DFT results

[DFT (LDA)] GeSe2, (110) film, about 7 Å thick (remark: doubtful): electronic density of states at the Fermi level N(EF) = 0.363 states/eV per atom
[DFT-PBEsol] ZrMoN₂ in P3m1, Ti on the Zr site, 1 in every 9 substituted: unit-cell edge length a = 2.968 Å, unit-cell parameter c = 5.554 Å, mean dopant-site bond length (CN = 6) = 2.228 Å, per-atom volume change ΔV/V0 = -1.143 %
[MACE-MPA-0 (machine-learned potential)] Al₅P₄As in R3m, S on the P site (site 1 of 4), 1 in every 12 substituted: ΔE_sub = -0.3 eV
[DFT-PBEsol] SnSi₅C₆ in P3m1, neutral missing C atom (site 1 of 6), 48-atom simulation cell, with respect to the elemental phases: formation energy = 3.7 eV